DFT results

According to r2SCAN+rVV10, the etch step *TiBr + *Br → TiBr2(g) (the Ti is an adatom, and takes Br from the terrace) on Ti(0001) at a terrace loading of 3.4 Br/nm² (in-plane supercell area: 1.19 nm2) (remark: r2SCAN+rVV10's magnetism here may be an artefact) has a Ti-Br separation at the saddle point (bond formed in the reaction) of 2.98 Å, a Ti–Br distance at the saddle point, shorter of two bonds broken by the reaction of 2.89 Å, a Ti-Br distance at the transition state, a bond that the reaction breaks, longer of two of 4.20 Å and a lower bound on the magnitude of the transition-state imaginary frequency of 33 1/cm.
At the r2SCAN+rVV10 level, the etch step *TiBr2 + HBr(g) → *TiBr2-Br + H (on 1 O) (HBr splitting its H-Br bond; once the site has reacted with 2 HBr) on clean anatase TiO<sub>2</sub>(101) surface (lateral cell size: 1.16 nm²) (remark: the reference surface relaxed to a lower form; the saddle covers only a later part of the step; the site starts with other ligands than the equation's) shows a Ti-Br distance at the transition state (a bond that the reaction forms) of 2.96 Å and a bromine–hydrogen separation in the transition state for the bond that breaks of 1.50 Å.
According to r2SCAN+rVV10, the etch step *Ti + *NH2 + HBr(g) → *Ti-Br + NH3(g) (HBr turning NH2 into NH3; once the site has reacted with 2 HBr) on bare TiN(100) surface (in-plane supercell area: 1.16 nm2) has a Ti-Br separation at the saddle point (bond formed in the reaction) of 2.80 Å, a N-H separation at the saddle point (bond formed in the reaction) of 1.82 Å, a bromine-hydrogen distance in the transition-state geometry, for the bond that breaks of 1.50 Å, a N–Ti distance at the saddle point, shorter of two bonds broken by the reaction of 2.22 Å, a N-Ti distance at the transition state, a bond that the reaction breaks, longer of two of 2.24 Å and a lower bound on the magnitude of the transition-state imaginary frequency of 173 1/cm.